PET-MAD-S 1.6 (machine-learned potential) gives Al₂Ga₂AsP₂Sb (Pm, No. 6) a transverse speed of sound in a polycrystal of 3.083 km/s and an elastic Debye temperature of 358.2 K. DFT (PBE) gives Al₂SbAs (Pmn2₁, No. 31) (2/2 superlattice) a transverse speed of sound in a polycrystal of 2.935 km/s and an elastic Debye temperature of 324.7 K.